DFT results

## rhombohedral In6WO12 [R-3, #148], uniaxially strained by +3.6% along [0001], zero transverse strain
TPSS results
conduction-band effective mass: 0.22 m_0

## Lu2SSe2 [C2]
r²SCAN results
formation enthalpy: -2.16 eV/atom

## monoclinic Ba2Sr4N3H3 [C2/m, #12], biaxial ε_∥ = +1%, (010) plane
PET-MAD-S 1.6 (machine-learned potential) results
volume per atom: 21.1 A^3/atom

## wadsleyite (Mg2SiO4) [Imma, #74], biaxial ε_∥ = +3.6%, (001) plane
r²SCAN results
conduction-band effective mass: 0.39 m_0

## GeBr3 [R-3]
HSE06+D3 results
lattice parameter a: 6.879 Å
unit cell dimension c: 22.61 Å
crystallographic density D_x: 3.359 g/cc
mean nearest-neighbour distance: 2.285 Å

## tetragonal CrPt9Cu2 [P4/mmm, #123]
MS1 results
remark: doubtful: it includes the strain energy of another functional's geometry
formation enthalpy: -0.21 eV/atom

## stannite Cu2ZnGeS4 [I-42m]
PET-OMat-S (machine-learned potential) results
volume per atom: 19.0 A^3/atom

## TaNb3B4 [Pm-3m], -1.6% uniaxial strain along [110]
LDA results
DOS within ~0.2 eV of E_F: 0.220 states/eV per atom

## tetragonal PtCoGeSi [P4mm, #99]
r2SCAN+SOC results
theoretical E_g: 0.00 eV

## tetragonal SrCo4P3 [P4/mmm, #123]
rSCAN results
remark: doubtful: it includes the strain energy of another functional's geometry
formation enthalpy: -0.71 eV/atom

## monoclinic AlNbO4
rVV10 results
theoretical E_g: 3.70 eV

## Sr2HfPtO6 [C2/m], at 20 GPa
GGA-PBEsol results
volume per atom: 11.7 A^3/atom

## Ge6SnSi3C6 [Pm], +1% biaxial strain in the (001) plane
GGA-PBEsol results
strain energy: 2.950 meV atom⁻¹
average in-plane stress (tensile positive): 3.407 GPa

## orthorhombic MnAlB [Cmmm, #65]
GGA-PBEsol results
DOS within ~0.2 eV of E_F: 0.496 states/eV per atom
Hill shear modulus: 65.90 GPa
E_VRH: 175.9 GPa
Poisson's ratio (Hill): 0.335
longitudinal acoustic velocity (polycrystalline average): 7.467 km s⁻¹
polycrystalline transverse sound velocity: 3.724 km s⁻¹

## rhombohedral Sn3PtS7Te [R3m, #160], under uniaxial strain of +2% in the [0001] direction
GGA-PBEsol results
harmonic mean of the directional hole effective masses: 0.808 m_0
strain energy: 2.615 meV atom⁻¹
applied uniaxial stress (σ > 0 for tension): 1.808 GPa

## cubic Rb3SbTe4 [I-43m, #217]
r²SCAN results
theoretical E_g: 0.87 eV

## tetragonal Pb2AgCuS2F2 [P-4m2, #115]
GGA-PBEsol results
harmonic mean of the directional hole effective masses: 0.780 m_0

## monoclinic Mo2Sn3Se10 [C2/m, #12]
r2SCAN+rVV10 results
lattice parameter a: 33.89 Å
cell parameter along the b axis: 3.654 Å
mean nearest-neighbour distance: 2.570 Å

## orthorhombic Fe7Ni [Pmmm, #47], biaxial ε_∥ = -1%, (100) plane
GGA-PBEsol results
DOS within ~0.2 eV of E_F: 1.215 states/eV per atom
spin polarization near the Fermi level: -8.83 %
maximum spin magnetic moment on a single atom: 2.528 μ_B
strain energy: 1.432 meV atom⁻¹
average in-plane stress (tensile positive): -1.722 GPa

## Y3ScO6 [R3], -1.6% uniaxial strain along [0001]
AK13 results
theoretical E_g (direct): 5.444 eV

## monoclinic C14H8N2 [P21, #4], 1.5 GPa
SCC-DFTB+LJ (tight binding) results
remark: doubtful: this method may have relaxed the cell to another structure than the given one
theoretical E_g: 3.10 eV

## hexagonal Sc6ZnS2 [P-62m, #189], P-62m atomic arrangement with 67% mixed pairs
r²SCAN results
volume per atom: 19.0 A^3/atom

## tetragonal Gd4BiSbC4 [P4/mmm, #123]
r²SCAN results
volume per atom: 20.8 A^3/atom

## monoclinic AgIrPt4Al8 [P2/m, #10]
GGA-PBEsol results
lowest Γ-point phonon frequency excluding acoustic modes (imaginary reported as negative): 70.65 cm-1